DFT results

At the DFT (r2SCAN) level, CrCo₂Pd₆ (space group Fmmm) shows a quadrupole coupling size (Co) of 37.8 MHz and a highest NQR line (Co) of 7.96 MHz.
At the DFT (r2SCAN) level, ruthenium-99 Mössbauer spectra of CrSnRuO₆ (space group P4₂nm) shows an isomer shift against Ru metal (Ru) of -0.01 mm/s, a quadrupole coupling (Ru) of 0.33 mm/s, a field gradient Vzz (Ru) of 4.29 ×10²¹ V/m² and a field gradient's asymmetry (Ru) of 0.35.
At the DFT (r2SCAN) level, the 151Eu Mössbauer spectrum of Eu3AlVS7 (space group P63) shows an isomer shift against EuF3 (Eu) of -5.9 mm/s.
According to r2SCAN+U, FeRhF₆ (space group R3̄) has a mean Bader charge (Fe) of 2.15 e, a mean Bader charge (Rh) of 1.76 e and a mean Bader charge (F) of -0.65 e.